Q: What does r²SCAN on r²SCAN+rVV10 geometries give for the reaction Si-O + NH3 → Si-NH2 + H-O of one molecule with one Si-O bond in amorphous fluorinated silicon oxide (SiOF) with 7 at.% fluorine (simulation cell Si₃₆F₈O₆₈) (on average for 3 bonds taken as representative) (remark: the same calculation in r2SCAN+rVV10 missed its lab check on reaction energies; the glass is a bond-switching model)?
A: The E(product) − E(empty glass) − E(free molecule) is 1.00 eV.

Q: What does DFT-r2SCAN give for an O atom (bonded to 1 Ga and 2 Zn; to 1 In, 1 Ga and 2 Zn without the defect; 2.96 Å from the defect) at interstitial H (charge -1; as H on metal; nearest metals Zn at 1.6 Å, Zn at 1.7 Å, Zn at 2.9 Å, In at 2.9 Å and Ga at 3.0 Å) in amorphous In-Ga-Zn-O (In:Ga:Zn = 5:1:3) (remark: not checked against measurements; a learned potential made the glass; usually not the lowest form at this charge; without the cell's charged background, about 0.2 eV higher per unit of positive charge; with the core hole its sign may differ)?
A: The O 1s binding energy shift without final-state effects, relative to the O average in the defect-free film is 0.17 eV and the initial-state ΔBE(O 1s) vs. the same atom without the defect is -0.33 eV.

Task: estimate the PBEsol on rescaled r²SCAN geometries result for a free-standing [100] nanowire (d = 0.59 nm) of AlIr (space group Pm3̄m, No. 221) (wire stoichiometry Al₃Ir₃, 6 atoms in the 1D unit cell) (remark: not checked against measurements).
Answer: energy ΔE above the bulk crystalline phase (T = 0 K) 1.641 eV per atom and excess energy normalized by the nominal surface area at 0 K 2.87 J m⁻²

Task: estimate the rev-vdW-DF2 result for Cu* + AlH₃Cl* → CuH* + AlH₂Cl* on Al-terminated θ-CuAl₂(001) (remark: this method puts whole depositions too far uphill; the surface itself rearranges).
Answer: ΔE_rxn (species adsorbed separately) 0.04 eV

Task: estimate the r²SCAN-D4//ωB97X-D3(BJ) result for the gas-phase ion-pair formation e⁻ + InMe(iPr) → InMe⁻ + iPr⁺ + e⁻ (remark: not checked against measurements).
Answer: Eth (thermochemical, 0 K) 7.79 eV

Task: estimate the r²SCAN+rVV10 result for NH₃ at the θ-TaN(0001) surface, fully NH-terminated on the next N sites (intact molecule, surface coverage 1.12 nm^-2) (remark: an idealized termination).
Answer: net Bader charge of the adsorbate 0.00 e and adsorption-induced work function change 0.08 eV

Task: estimate the harmonic transition-state theory on rev-vdW-DF2 result for decomposition of adsorbed Ti(NH₃)Br₄ to adsorbed TiBr₄ and adsorbed NH₃ on N/Ti-terminated TiN(100) (remark: this method missed its lab check on barriers; only an estimate, as no saddle converged).
Answer: log10(k1/s⁻¹), forward step, T = 200 °C 6.5, log10(k1/s⁻¹), forward step, T = 300 °C 7.9 and log10(k1/s⁻¹), forward step, T = 400 °C 8.9

Q: What does rev-vdW-DF2//r²SCAN+rVV10 give for tricarbonyl(trimethylenemethane)ruthenium adsorbed on a full inhibitor layer of pivalic acid (bound by tBuCOOH → C5H9O2* + ½ H2; 3.8 per nm²) on bare Ru(0001) (1.57 nm² cell) (remark: not checked against measurements)?
A: The energy of molecular adsorption, with negative values meaning bound is -0.50 eV.

Task: estimate the HSE06 on r²SCAN+rVV10 geometries result for an antiparallel bilayer of MoSi2N4 in AbBcBbA CbBaBbC stacking (sites lettered from the bottom, anions in capitals) (remark: not checked against measurements).
Answer: calculated electronic band gap 2.3 eV

Q: What does harmonic transition-state theory on r²SCAN+rVV10//rev-vdW-DF2 give for the reaction SiH3I* → SiH2I* + H* on Cu(111) (remark: the same calculation in rev-vdW-DF2 missed its lab check on barriers)?
A: The log10(k1/s⁻¹), forward step, T = 200 °C is 13.0, the log10(k1/s⁻¹), forward step, T = 300 °C is 13.1, the log10(k1/s⁻¹), forward step, T = 400 °C is 13.1, the common logarithm of the rate constant of the back reaction in s⁻¹ per site, at 300 °C and unit coverages is 6.3 and the log10 of the reaction probability per gas-surface collision at 300 °C is 0.0.

Task: estimate the DFT-r2SCAN result for the tetragonal polymorph of ZrO₂ (P42/nmc) (in-plane cell vectors of the polar phase's (001) plane scaled by -2% biaxial strain, own orientation of lowest energy) (remark: not checked against measurements).
Answer: average high-frequency dielectric constant ε∞ 5.10

Q: What does r²SCAN+rVV10 give for the ligand transfer O* + BBr3 → O-BBr2* + Br*, which hands Br to a top Mo atom (originally bonded to 6 O) on bare α-MoO3(010) (1.29 nm² cell) (remark: the slab may be too thin)?
A: The bromine-molybdenum distance in the transition-state geometry, for the bond that forms is 3.04 angstrom, the boron-oxygen distance in the transition-state geometry, for the bond that forms is 1.46 angstrom, the B-Br separation at the saddle point (bond broken in the reaction) is 2.11 angstrom and the lower bound on the magnitude of the transition-state imaginary frequency is 70 cm⁻¹.

Task: estimate the RPBE on r²SCAN+rVV10 geometries result for one Na atom on free-standing monolayer 1H-WSe2 with one Se vacancy in the upper face (remark: the same calculation in r2SCAN+rVV10 missed its lab check).
Answer: binding strength at the deepest site, measured from the isolated atom (positive if bound) 1.46 eV, energy at the top of the pass-through barrier, relative to the atom far from the sheet 4.86 eV, energy change from an adatom on the pristine sheet to the most stable site -1.29 eV and energy at the through-sheet saddle point with respect to an adatom on the defect-free sheet 5.03 eV

Q: What does HSE06-D3(BJ)//r²SCAN+rVV10 give for the reaction OH* + N2H4 → NHNH2* + H2O (surface group's replacement) on a-InGaZnO₄ slab with a surface OH concentration of 6.9 per nm² (1.16 nm² surface cell) (remark: one patch of a glass that a learned potential made)?
A: The calculated thin-slab Eg including surface states prior to reaction is 3.01 eV, the slab HOMO energy vs. vacuum before reaction is -6.69 eV, the E_LUMO of the slab vs. vacuum (before the step) is -3.68 eV, the calculated E_LUMO − E_HOMO of the thin slab in the TS configuration (surface states counted) is 2.95 eV, the calculated final-state band gap Eg of the thin slab (with surface states, without any gas-phase product) is 2.96 eV and the energy of the slab's highest occupied state with respect to vacuum after reaction and desorption of any gaseous byproduct is -5.97 eV.

Task: estimate the DFT-r2SCAN result for interstitial fluorine at the (114)/[11̄0] symmetric tilt boundary in MoSi₂ (C11b structure) (most stable interstitial segregation site, A = 0.81 nm² per solute atom) (remark: not checked against measurements).
Answer: segregation energy referenced to an interstitial site in bulk MoSi₂ (negative values favor segregation) -3.43 eV

Task: estimate the r²SCAN-D4/SMD//B3LYP-D4 result for the formation of [Si(OH)₂(BH₃)(SiH₃)]⁻ and CH₃COOH from [SiH(OH)(BH₃)(SiH₃)]⁻ and CH₃C(O)OOH in aqueous solution (1 M undissociated species in pure water, implicit solvent only) (remark: checked against only a few measurements).
Answer: reaction Gibbs energy ΔrG at 25 °C -421.8 kJ/mol